First-principles data

Pd (space group Fm3̄m, no. 225), S bound to a monovacancy, S next to 8 Pd by DFT-r2SCAN (remark: run without spin, though r2SCAN would give the crystal moments) -> nearest S–Pd separation 2.35 Å, distance from S to the nearest ideal Pd lattice site (vacant) 0.70 Å